First-principles data

DD-RSH-CAM predicts that interstitial Fe in monoclinic HfO2 (P21/c) (remark: a lower state may be missing; the carriers may be the host's own; a charge may not be stable; a further charge may be stable; this method missed its lab check) has a maximum stable charge state, q_max of 4 e.
scalar-relativistic r2SCAN gives an isolated As⁰–Hg⁰ atom pair (lowest electronic state found, head-on collision, vs. center-of-mass energy) (remark: not checked against measurements) a r_min(E = 1 eV) of 2.168 Å, a r_min(E = 3 eV) of 1.935 Å, a r_min(E = 10 eV) of 1.684 Å, a r_min(E = 30 eV) of 1.440 Å, a r_min(E = 100 eV) of 1.171 Å and a r_min(E = 300 eV) of 0.935 Å.
HSE gives a Si atom (bonded to 3 C at 1.75 to 1.82 Å; 0.0 Å from the defect's centre; 1.1 Å into the 4H-SiC from the interface) at a Si dangling bond (backed by three C) (charge +1; 1.1 Å into the 4H-SiC from the interface) in a stack of SiO2 on 4H-SiC(11-20) (remark: one small model of the interface) an IAO atomic charge of silicon in the electronic ground state of 1.19 e.
B3LYP-D4/C-PCM gives the first transition state in the aqueous oxidation of the Si-Si bond of Si(OH)3-SiH3 (a cluster model of silicon) by HO2⁻ (6 further explicit waters, etchant at 1 mol/L, multistep oxidation; at this point: Si-O forms) a Si–Si(leaving group) distance of 2.338 Å, an imaginary frequency (absolute value) of 102 cm⁻¹, a silicon–oxygen separation along the forming bond of 2.417 Å and an attack angle relative to the bond to the leaving group of 75 °.